First-principles data

The band of the wag of NH2 bonded to Hf and Si (one mode per cell) at the reacting site after the step N-Hf(NH2)(NEtMe)2* + NH3 → N-Hf(NH2)2(NEtMe)* + HNEtMe (earlier: Hf(NEtMe)4 binds at N-H and loses NEtMe as HNEtMe, then NH3 replaces the grafted group's NEtMe with NH2, releasing HNEtMe) on β-Si3N4(0001) with surface densities of 6.0 nm⁻² for NH2 and 6.0 nm⁻² for NH (A_cell = 1.5 nm²) was studied in rev-vdW-DF2 (remark: such values missed their lab check in r2SCAN+rVV10; the product may have lower forms), where its vibrational frequency in the harmonic approximation equals 809 cm⁻¹.